DFT results

formula  symmetry  theory  enthalpy of formation [eV atom⁻¹]
Ta3SiN  Cmcm  r2SCAN  -0.84
InAsO3  No. 160  HSE06  -1.39